Computed values

LaCo2GeSi in I4mm by DFT-PBE -> volume 16.7 Å³ per atom